First-principles data

compound, case, theory, remark, e²qQ/h of ⁴⁵Sc [MHz]
4H-SiC, "Sc_Si–C_i center, 4H polytype, charge 0, spin 1/2, on the quasi-cubic site of Si, about Cs symmetry, nucleus: Sc with 6 C at 2.09 to 2.61 Å, part of the defect, 2.34 Å from the atom with the most spin", PBEsol on HSE06 geometries, not checked against measurements, -30.2